Calculated properties

* YZr3Al8 [P3m1], V substituting for Zr (next to 12 Al, 3 Y and 1 Zr), 1 in 9: PET-OMat-S (machine-learned potential) ΔE_sub 1.61 eV
* tetragonal SrMgPt2Zn [I-4m2], Y at the Sr position, substituted fraction x = 1/5: HSE06 ΔE_sub -0.62 eV
* hexagonal Zr5Pb3As [P63/mcm], Sb at the As position, substituted fraction x = 1/4: AM05 (remark: doubtful: it includes the strain energy of another functional's geometry) ΔE_sub 1.41 eV
* cubic Sr2AlNbO6 [Fm-3m], Se at the Nb position, substituted fraction x = 1/4: PBEsol ΔE_sub 8.78 eV
* orthorhombic LaScO3 [Pnma], P at the O position (4-fold site), substituted fraction x = 1/24: HSE06 ΔE_sub 7.75 eV
* monoclinic InAsS [P21/m], Si at the As position, substituted fraction x = 1/8: PBEsol (remark: doubtful) ΔE_sub 0.64 eV
* monoclinic HfZr4C5 [C2/m], W at the Zr position (site 1 of 2), substituted fraction x = 1/12: HSE06 (remark: doubtful) ΔE_sub 1.86 eV
* Cu2ZnSnSSe3 [P1], Br substituting for S, 1 in 4: SCAN+rVV10 (remark: doubtful: it includes the strain energy of another functional's geometry) ΔE_sub 0.67 eV
* Pd3Cu3In2 [Pmmm], Ge substituting for In, 1 in 8: HSE06 ΔE_sub 0.55 eV
* β′-Mg9Si5, Cu at the Mg position (11-fold site), substituted fraction x = 1/18: r2SCAN+SOC (remark: doubtful: it includes the strain energy of another functional's geometry) ΔE_sub 0.97 eV
* orthorhombic MgNi2O4 [Cmcm], Sn at the Ni position, substituted fraction x = 1/12: HSE06 (remark: doubtful: it includes the strain energy of another functional's geometry) ΔE_sub -2.15 eV
* beta-HfMo2O8 [C2/c], vanadium at the Mo position, substituted fraction x = 1/8: HSE06 ΔE_sub 0.85 eV